Simulation summary

initially bare amorphous InGaZnO4, after replacing 1.7 O per nm² by 2 Cl each, 1.16 nm² cell by r2SCAN+rVV10 (remark: from a provisional projection; one patch of a glass that a learned potential made) → ⟨ICOHP⟩ of intact Ga–O back bonds, before modification, surface Ga sites taking up 1 added Cl -5.45 eV, final-state average ICOHP of the unbroken back bonds to O of surface Ga atoms having 1 added Cl neighbors -5.76 eV